{"formula": "amorphous Si₃N₄ bearing 4.3 NH₂ and 4.3 NH nm⁻² compared with amorphous SiO₂ bearing 4.1 OH nm⁻²", "case": "initial uptake of HfCl4 after the inhibitor butanal (100 Pa; a full layer wherever it stays), P_prec = 10 Pa", "xc": "transition-state theory on ωB97M-V//r²SCAN+rVV10 (no better than guessing on published processes)", "remark": "r2SCAN+rVV10 missed its lab check on sticking probabilities; first steps on ideal surfaces, not a film's selectivity; one patch of a glass that a learned potential made; the slab has a lower form; this approach missed its lab check on selectivity", "log10 of the relative uptake rate, Si₃N₄ vs. SiO₂, at 150 °C": 0.0, "log10 of the relative uptake rate, Si₃N₄ vs. SiO₂, at 250 °C": 0.0, "log10 of the relative uptake rate, Si₃N₄ vs. SiO₂, at 350 °C": 0.0}